Simulation summary

transformation of surface-bound Cp into surface-bound CHCHCHCHCH on Mo(110)
functional: optB88-vdW//rev-vdW-DF2
remark: not checked against measurements
reaction energy (each species adsorbed separately): -0.52 eV

the reaction CH3C(CH)(O)O* → CH3C(O)O* + CH* on Ru(10-11)
functional: rev-vdW-DF2
remark: not checked against measurements
reaction energy (each species adsorbed separately): -1.42 eV